## Nb4MoSe10 (R3m)
r2SCAN+rVV10 results
magnetization M: 0.23 Bohr magnetons per atom

## AgMn2I6 (P-31m)
r2SCAN+U+rVV10 results
magnetization M: 1.00 Bohr magnetons per atom

## CrMn2Zn (P4/mmm)
DFT-r2SCAN results
magnetization M: 1.07 Bohr magnetons per atom

## VRh3Ge2 (Imma)
DFT-r2SCAN results
magnetization M: 0.00 Bohr magnetons per atom